MS2 predicts that YRh2Ga3 (P6/mmm) has a density of states within about 0.2 eV of the Fermi level of 0.544 states/eV per atom.

WC predicts that SrCuAsF (P4/nmm) (+3.38% shear strain between [100] and [001]) has a density of states within about 0.2 eV of the Fermi level of 0.384 states/eV per atom.

PBEsol predicts that scandium monogermanide (Cmcm) (+4.5% shear strain between [001] and [100]) has a density of states within about 0.2 eV of the Fermi level of 0.505 states/eV per atom, a mean Fermi velocity of 4.429 10⁵ m/s, an energy relative to the unstrained cell of 12.93 meV/atom and a shear stress of 4.987 GPa.

rVV10 predicts that GeSbTe₃ (R3m) has a density of states within about 0.2 eV of the Fermi level of 0.631 states/eV per atom.

PBEsol gives GaAl₂As₃ (Immm) a density of states within about 0.2 eV of the Fermi level of 0.473 states/eV per atom, a shear modulus (Hill average) of 26.57 GPa, a Young's modulus (Hill average) of 72.24 GPa, a Poisson's ratio (Hill average) of 0.360, a longitudinal speed of sound in a polycrystal of 4.799 km/s and a transverse speed of sound in a polycrystal of 2.247 km/s.

r²SCAN predicts that Ti₂ZnN MAX phase has a density of states within about 0.2 eV of the Fermi level of 0.489 states/eV per atom.

HSE06 predicts that Ga₅NAs₄ (Imm2) has a density of states within about 0.2 eV of the Fermi level of 0.007 states/eV per atom.

r²SCAN predicts that PdAuCu (I4mm) has a density of states within about 0.2 eV of the Fermi level of 0.313 states/eV per atom, a mean Fermi velocity of 8.403 10⁵ m/s, a Drude plasma energy (mean over directions) of 6.691 eV, a Drude plasma energy (in the basal plane) of 6.650 eV, a Drude plasma energy (along c) of 6.774 eV and a resistivity times mean free path, ρλ (mean over directions) of 10.46 10⁻¹⁶ Ω m².